{"compound": "Hg1 Mg2 Se5 Zn2", "space_group": "I-4m2", "method": "r²SCAN+D4+SOC", "mean atomic volume [Å³ per atom]": 25.1}
{"compound": "Se1 Ti3", "space_group": "Cmcm", "method": "SevenNet-0 (machine-learned potential)", "remark": "doubtful: it relaxed to a cell whose proportions differ from the given one's by over 8%", "mean atomic volume [Å³ per atom]": 16.8}